First-principles data

## amorphous InGaZnO4 (cooled at 270 K/ps), O atom (bonded to 2 In and 2 Zn; 3.23 Å from the defect) at an O vacancy (charge 0; the missing O was bonded to 1 In, 2 Ga and 1 Zn; nearest metals Ga at 1.5 Å, Zn at 1.7 Å, Ga at 2.4 Å, In at 2.5 Å and In at 3.5 Å)
r2SCAN meta-GGA results
remark: such values missed their lab check; a learned potential made the glass; the sign means little, as η is near 1
¹⁷O C_Q: -2.28 MHz
electric field gradient asymmetry parameter: 0.90